Simulation summary

formula, space group, system, theory, remark, result
PbAgSeF, "P4/nmm, No. 129", "(100) slab, thickness t = 6.1 Å", DFT-PBEsol, -, electron affinity 3.93 eV
AlInMg, "P4/nmm, No. 129", "(100) slab, thickness t = 7.7 Å", DFT (LDA), doubtful: it includes the strain energy of another functional's geometry, surface energy 0.74 J/m²
TaBaSe3, "P6_3/mmc, No. 194", "Sc_Ba defect, 1 out of 6", BEEF-vdW, doubtful: it includes the strain energy of another functional's geometry, substitution energy 1.87 eV
MnPt9Sn2, P4/mmm, -, DFT-PBEsol, -, density of states within about 0.4 eV of the Fermi level 0.633 states/eV per atom; spin polarisation near the Fermi level 23.99 %; largest spin moment on one atom 3.888 μB